Simulation summary

glassy InGaZnO4, H atom (neighbours Ga at 1.65 Å (which has 4 O), In at 2.09 Å (5 O); nearest O at 2.52 and 2.52 Å) at an O vacancy holding one H (charge -1; as H on metal; the missing O was bonded to 3 In and 1 Ga; nearest metals Ga at 2.0 Å, Ga at 2.2 Å, In at 2.3 Å, In at 2.3 Å and In at 2.9 Å) by r²SCAN (remark: such values missed their lab check, which had only other elements; a learned potential made the glass; metals trap two of the electrons, and in HSE06 such forms are almost never as stable as charge +1; includes a lasting rearrangement of the glass) => ²H quadrupole coupling C_Q (eQV_zz/h) 0.072 MHz, quadrupolar asymmetry parameter ηQ 0.09